Computed values

## Pb3Hf2O7 [I4/mmm]
DFT (PBEsol) results
lowest zone-centre optic mode frequency (negative when imaginary): -102.9 cm-1
average high-frequency dielectric constant: 7.057
n∞ (orientational average): 2.656
refractive index difference ne − no: 0.002